{"formula": "Sc3Rh2Zn", "sg": "P4/mmm", "xc": "r2SCAN meta-GGA", "nearest neighbours (Sc–Rh) [Å]": 2.77, "nearest neighbours (Sc–Zn) [Å]": 2.88}
{"formula": "C14H14Br2N4Pb", "sg": "P2/c", "xc": "r2SCAN+rVV10 shifted to the HSE06 gap", "refractive index at long wavelengths": 1.83, "electronic permittivity": 3.35, "refractive index at 589 nm": 1.91, "birefringence at long wavelengths": 0.315, "birefringence at 589 nm": 0.412, "Abbe number": 12}
{"formula": "(NH4)2V(NH3)Cl5", "sg": "Pnma", "xc": "r2SCAN+U+rVV10", "magnetic moment [μB/atom]": 0.00}
{"formula": "Nd5Sb3", "sg": "P63/mcm", "xc": "r2SCAN+rVV10", "unscreened plasma energy of free electrons [eV]": 2.77, "least unscreened plasma energy over polarisations [eV]": 2.10, "lowest plasmon [eV]": 14.24, "sunlight absorbed by an opaque piece [%]": 56, "daylight through a 10 nm film [%]": 40, "width of hyperbolic range [eV]": 0.00}
{"formula": "BaGd2NiO5", "sg": "Immm", "xc": "r2SCAN+U", "gap slope with pressure [meV/GPa]": -30.1, "theoretical gap slope with log volume [eV]": 4.19, "theoretical least direct gap slope with log volume [eV]": 3.33, "log moment slope with log volume": 0.02, "hydrostatic bulk modulus [GPa]": 139}
{"formula": "Zr9Co7In14", "sg": "Fm-3m", "xc": "r2SCAN meta-GGA", "magnetic moment [μB/atom]": 0.09}
{"formula": "Cs2LiCrS4", "sg": "Fddd", "xc": "r2SCAN+rVV10", "nearest neighbours (Cr–S) [Å]": 2.12, "nearest neighbours (Li–S) [Å]": 2.36, "nearest neighbours (Cs–S) [Å]": 3.48}
{"formula": "Y2RuZn3", "sg": "R-3m", "xc": "r2SCAN meta-GGA", "nearest neighbours (Zn–Zn) [Å]": 2.65, "nearest neighbours (Ru–Zn) [Å]": 2.71, "nearest neighbours (Y–Ru) [Å]": 3.10}